Computed values

Crystal & Symmetry & Case & Theory & Remark & Result & experiment \\
\hline
Zn$_{2}$Pt$_{4}$SiGe & Pm, monoclinic & - & r2SCAN & - & atomic volume 16 Å³ per atom & - \\
Zn$_{5}$Pd$_{4}$Sr$_{2}$ & Fmmm, orthorhombic & In$_\text{Zn}$ center (site 3 of 3), sublattice concentration 1/15 & PET-OMat-S (machine-learned potential) & - & energy of substitution 0.1 eV & - \\
Fe$_{3}$MoHf$_{2}$ & R$\bar{3}$m, rhombohedral & Fe$_\text{Hf}$[0] center, calculated in a cell of 24 atoms & r2SCAN & not the ground state & DOS within ~0.4 eV of E$_{F}$ 0.701 states/eV per atom; spin polarization near E$_{F}$ 17.74 %; total spin moment per cell 25.99 μB; maximum local spin moment 3.172 μB & - \\
LaSrNaF$_{6}$ & P3, trigonal & O$_\text{F}$ center (next to 8 F, 1 La, 1 Na and 2 Sr), 16.7% O doping & r2SCAN & - & total spin moment per cell 1 μB; maximum local spin moment 0.909 μB & - \\
Zr$_{3}$Se$_{4}$Te$_{2}$ & - & S$_\text{Te}$ center in a sheet, 25% S doping & r²SCAN+SOC & - & electron affinity χ 5.0 eV & - \\
Fe$_{3}$MgC & R$\bar{3}$m, rhombohedral & - & PBEsol+DMFT & - & maximum PM-phase persistent d-shell moment 1.034 μB; maximum equal-time d-shell moment 1.948 μB & - \\
Pt2B & Pnnm & (010) surface, 5.6 Å film & r2SCAN & doubtful & DOS within ~0.2 eV of E$_{F}$ 0.492 states/eV per atom & - \\
rock-salt InAs & Fm-3m & - & r2SCAN & - & cell length a 5.683 Å; ρ 6.866 g cm⁻³; average distance from each atom to its closest neighbor 2.842 Å; minimum atomic pair distance r$_{min}$ 2.842 Å & InAs (F-43m): density = 5.66 g/cm³ (300 K) \\
RuV$_{8}$ & I4/mmm, tetragonal & Nb$_\text{V}$ center (next to 2 Ru and 6 V), sublattice concentration 1/24 & r²SCAN+rVV10 & - & DOS within ~0.4 eV of E$_{F}$ 1.154 states/eV per atom & - \\
Al$_{9}$Sc$_{2}$Mg & P4/mmm, tetragonal & W$_\text{Sc}$ center, sublattice concentration 1/8 & r2SCAN & - & DOS within ~0.4 eV of E$_{F}$ 0.375 states/eV per atom & - \\
Cu2InAlO4 & C2/m & neutral In vacancy, 32-atom cell & PBEsol & - & total spin moment per cell 3 μB; maximum local spin moment 0.280 μB & - \\
VSc$_{3}$O$_{6}$ & R$\bar{3}$, rhombohedral & Zr$_\text{Sc}$ center, 16.7% Zr doping & OFR2 & - & total spin moment per cell 5 μB; maximum local spin moment 2.287 μB & - \\
LiNbO3-type zinc metagermanate & R3c, rhombohedral & B$_\text{Ge}$ center, sublattice concentration 1/8 & HSE06 & - & calculated width of the largest electronic gap close to E$_{F}$ 2.945 eV; calculated energy of the lowest unoccupied state relative to the highest occupied state 0.466 eV; total spin moment per cell 1 μB; maximum local spin moment 0.176 μB & - \\
HfSi$_{2}$C$_{3}$ & P3m1, trigonal & Al$_\text{Si}$ center (site 4 of 4), 25% Al doping & TASK & doubtful & calculated width of the largest electronic gap close to E$_{F}$ 0.869 eV & - \\
(100)-oriented Zn$_{2}$IrTa surface & I$\bar{4}$m2, tetragonal & 4.2 Å slab & HSEsol & doubtful: it includes the strain energy of another functional's geometry & surface energy per unit area 2.0 J m-2 & - \\
(100)-oriented CuTaTi surface & P4/nmm, tetragonal & 8.0 Å slab & r²SCAN+D3(BJ) & - & workfunction 3.6 eV & - \\